amorphous Sb5Se87Te8 was studied in r2SCAN+rVV10 (remark: a learned potential made the glass), where its harmonic heat capacity at 500 K equals 0.289 J g⁻¹ K⁻¹ and its harmonic heat capacity at 600 K equals 0.290 J g⁻¹ K⁻¹.
Within r²SCAN, amorphous Ni67Si33 (remark: a learned potential made the glass) is found to have a harmonic heat capacity at 100 K of 0.243 J g⁻¹ K⁻¹, a harmonic heat capacity at 150 K of 0.342 J g⁻¹ K⁻¹, a harmonic heat capacity at 200 K of 0.400 J g⁻¹ K⁻¹, a harmonic heat capacity at 250 K of 0.434 J g⁻¹ K⁻¹, a harmonic heat capacity at 300 K of 0.456 J g⁻¹ K⁻¹ and a harmonic heat capacity at 400 K of 0.479 J g⁻¹ K⁻¹.